crystal	method	remark	segregation energy referenced to the solute's lowest-energy site in bulk Cu (negative values favor segregation) [eV]
Cl diffusion along the Σ13 (510)[001] symmetric tilt grain boundary in fcc Cu	r2SCAN	this method missed its lab check	-1.70